Calculated properties

| Formula | Functional | Remark | Result |
|---|---|---|---|
| cubic Ag(110)/tetragonal AlGaAs2(100) [zincblende (110)] | r2SCAN+rVV10 | this method failed a lab check: work of separation | interfacial work of separation 1.26 J/m2 |
| cubic BeTe(100)/orthorhombic Ag2O3(010) | r2SCAN+rVV10 | - | interfacial work of separation 4.54 J/m2; d_min (film–substrate) 1.43 Å; interface dipole 0.187 eV |